Computed values

With vdW-DF-cx, we obtain for HfS₂ (P6₃mc) an average volume per atom of 22.1 Å³/atom.

With r2SCAN, we obtain for LaYAl₂O₆ (Imm2) an average volume per atom of 10.6 Å³/atom.